First-principles data

r2SCAN+rVV10 predicts that Te substituting for S (site 4 of 4) in MgZn2S2Se [P3m1] (1 in 16) has a calculated widest DOS gap near the Fermi level E_F of 2.209 eV and a calculated electronic gap between occupied and empty levels of 2.209 eV.